Simulation summary

| compound | space group | theory | Ba 5p orbital occupancy per atom | normalized first moment of the occupied Ba 5p projected density of states about the VBM [eV] | P 3p orbital occupancy per atom | normalized first moment of the occupied P 3p projected density of states about the VBM [eV] | O 2p orbital occupancy per atom | normalized first moment of the occupied O 2p projected density of states about the VBM [eV] |
|---|---|---|---|---|---|---|---|---|
| Ba2P6O17 | P21/c | r2SCAN | 5.9 | -9.60 | 1.2 | -5.74 | 5.1 | -2.81 |